At the r²SCAN level, monoclinic La₄₇Ni₁₅InN (space group Cm) shows a computed energy band gap of 0.0 eV.
According to HSE, monoclinic YSc₅N₆ (space group C2/m) has a computed energy band gap of 0.9 eV.
At the HSE level, rhombohedral Ni₃Ga₃Al (space group R3m) shows a computed energy band gap of 0.0 eV.
At the r²SCAN level, rhombohedral Ti₅V₃B₈C₄ (space group R3̄m) shows a computed energy band gap of 0.0 eV.
At the r2SCANh level, triclinic Cu₁₅B₁₆HSe₃₁S (space group P1) shows a computed energy band gap of 2.3 eV.
According to HSE, orthorhombic SnNbO₃F (space group Pna2₁) has a computed energy band gap of 3.3 eV.
According to r2SCAN+rVV10, rhombohedral TlAcS₂ (space group R3̄m) has a computed energy band gap of 2.5 eV.
At the HSE level, tetragonal SrIr₈O₂₀ (space group P4̄2₁m) shows a computed energy band gap of 0.1 eV.
According to HSE, monoclinic Cd₃(SH)S₂Cl (space group Pm) has a computed energy band gap of 2.7 eV.
According to HSE, hexagonal RbZnF3 (space group P63/mmc) has a computed energy band gap of 6.7 eV.
Experimentally, HgS (P3221) has a band gap of 2.0 eV (hexagonal, 300 K). At the r2SCAN+rVV10 level, cinnabar (mercury sulfide) shows a computed energy band gap of 1.6 eV.
According to r2SCAN+rVV10, cubic LiNbIrAl (space group F4̄3m) has a computed energy band gap of 0.3 eV.